When the oxidative addition RhCl(PF₃)(g) + CH₃CH₂I(g) → Rh(C₂H₅)ClI(PF₃)(g) is calculated with ωB97X-D3(BJ), the reaction entropy at 298 K and 1 bar is -187.5 J/(mol K) and the zero-point contribution to the reaction enthalpy is 4.1 kJ/mol.
When the gas-phase silylation WOCl4 + SiH4 → WO(SiH3)Cl3 + HCl is calculated with ωB97X-D3(BJ), the reaction entropy at 298 K and 1 bar is 17.1 J/(mol K) and the zero-point contribution to the reaction enthalpy is -1.0 kJ/mol.
We ran ωB97X-D3(BJ) on RuOF₄ + BH₃ → RuH(O)F₃ + BH₂F (gas-phase ligand exchange) (remark: a species has a lower, rearranged form) and found that its reaction entropy at 298 K and 1 bar is 29.8 J/(mol K) and its zero-point contribution to the reaction enthalpy is 5.1 kJ/mol.
We ran ωB97X-D3(BJ) on the gas-phase reaction MoCl5 + C6H5OH → Mo(OC6H5)Cl4 + HCl (second reactant: a molecular model of a phenolic hydroxyl; surface modeled: an oxidised carbon mask, or a resist) and found that its reaction entropy at 298 K and 1 bar is -23.6 J/(mol K) and its zero-point contribution to the reaction enthalpy is -12.0 kJ/mol.
When the gas-phase metathesis of MoF₆ with SiH₃N(CH₃)₂ to form Mo(N(CH₃)₂)F₅ and SiH₃F is calculated with ωB97X-D3(BJ), the reaction entropy at 298 K and 1 bar is 17.8 J/(mol K) and the zero-point contribution to the reaction enthalpy is -1.9 kJ/mol.
We ran ωB97X-D3(BJ) (ωB97X-V for some structures) on the gas-phase ligand exchange Ru(Me-amd)2(CO)2 + Al(CH3)3 → Ru(Me-amd)(CH3)(CO)2 + Al(Me-amd)(CH3)2 (Me-amd: N,N'-dimethylacetamidinate) and found that its reaction entropy at 298 K and 1 bar is 6.7 J/(mol K) and its zero-point contribution to the reaction enthalpy is 5.0 kJ/mol.
We ran ωB97X-D3(BJ) on the gas-phase oxidative addition Ru(Me-amd)2(CO) + SiH4 → RuH(Me-amd)2(SiH3)(CO) (Me-amd: N,N'-dimethylacetamidinate) (remark: a species has a lower, rearranged form; the bond is only partly broken in the product) and found that its reaction entropy at 298 K and 1 bar is -172.2 J/(mol K) and its zero-point contribution to the reaction enthalpy is 15.4 kJ/mol.
We ran ωB97X-D3(BJ) on the gas-phase reaction Al(CH3)3 + Si(O)(OSiH3)3 → Al(CH2)(CH3)2 + Si(OH)(OSiH3)3 (second reactant: a molecular model of a non-bridging oxygen, which is an Si-O radical; surface modeled: silica) (remark: the pair has a much lower bound form, so the molecule may stay on the site instead) and found that its reaction entropy at 298 K and 1 bar is -0.9 J/(mol K) and its zero-point contribution to the reaction enthalpy is -1.3 kJ/mol.
We ran ωB97X-D3(BJ) on the formation of SiH₂Cl and CH₃Cl from SiH₂Cl₂ and CH₃ via gas-phase abstraction and found that its reaction entropy at 298 K and 1 bar is 14.1 J/(mol K) and its zero-point contribution to the reaction enthalpy is 11.3 kJ/mol.
We ran ωB97X-D3(BJ) on the gas-phase protolysis Rh(CH2CHCHCH2)Cp + N2H4 → Rh(CH2CHCHCH2)(NH2NH) + CpH and found that its reaction entropy at 298 K and 1 bar is 13.9 J/(mol K) and its zero-point contribution to the reaction enthalpy is -3.8 kJ/mol.
We ran ωB97X-D3(BJ) on the vapor-phase reaction of (acetylacetonato)(1,5-cyclooctadiene)rhodium with SiH₂Cl₂ yielding RhH(SiHCl₂)(acac)(cod) (acac: acetylacetonate, cod: 1,5-cyclooctadiene) and found that its reaction entropy at 298 K and 1 bar is -173.6 J/(mol K) and its zero-point contribution to the reaction enthalpy is 5.9 kJ/mol.
When the gas-phase ligand exchange TiCpCl3 + BH3 → TiHCpCl2 + BH2Cl is calculated with ωB97X-D3(BJ), the reaction entropy at 298 K and 1 bar is 5.6 J/(mol K) and the zero-point contribution to the reaction enthalpy is 1.1 kJ/mol.
We ran ωB97X-D3(BJ) on the gas-phase reaction Mo(CO)5 + Si(NH2)(OSiH3)3 → MoH(NHSi(OSiH3)3)(CO)5 (second reactant: a molecular model of an amino group on oxide; surface modeled: silicon oxynitride) (remark: the pair has a much lower bound form, so the molecule may stay on the site instead; the product's new H bridges the metal and a ligand's carbon) and found that its reaction entropy at 298 K and 1 bar is -200.3 J/(mol K) and its zero-point contribution to the reaction enthalpy is -4.8 kJ/mol.
When SiH₃N(CH₃)₂ + BH₃ → SiH₄ + BH₂N(CH₃)₂ (gas-phase ligand exchange) is calculated with ωB97X-D3(BJ), the reaction entropy at 298 K and 1 bar is -21.0 J/(mol K) and the zero-point contribution to the reaction enthalpy is 6.9 kJ/mol.
When NbI₅ + AlH₃ → NbHI₄ + AlH₂I (gas-phase ligand exchange) is calculated with ωB97X-D3(BJ), the reaction entropy at 298 K and 1 bar is 24.9 J/(mol K) and the zero-point contribution to the reaction enthalpy is 7.1 kJ/mol.
When the gas-phase silylation MoOCl4 + Si2Cl6 → MoO(SiCl3)Cl3 + SiCl4 is calculated with ωB97X-D3(BJ), the reaction entropy at 298 K and 1 bar is -2.1 J/(mol K) and the zero-point contribution to the reaction enthalpy is 0.7 kJ/mol.